Crystal	Case	Functional	Remark	a<sub>iso</sub>(⁶⁷Zn) [MHz]	b(⁶⁷Zn) (hyperfine convention A∥ = a + 2b) [MHz]
ZnO (zinc oxide)	Ag-for-Zn substitution paired with a Si-for-Zn substitution, charge +2, spin 1/2, about C1 symmetry, nucleus: Zn with 4 O at 1.96 to 2.02 Å, 2.95 Å from the atom with the most spin	PBEsol on HSE06 geometries	the isotropic part lacks core polarization	-4.47	-1.36